Calculated properties

ordered Ge0.5Si0.5 (space group R-3m); PBEsol, with HSE06's band energies; weighted hole mobility, the mobility times the density-of-states mass to the power 3/2 420 cm²/(V s); hole mobility in the basal plane, where the crystal is tetragonal, trigonal or hexagonal 1500 cm²/(V s)
WSe2 (space group P6_3/mmc); PBEsol, with HSE06's band energies; weighted hole mobility, the mobility times the density-of-states mass to the power 3/2 350 cm²/(V s); hole mobility in the basal plane 800 cm²/(V s)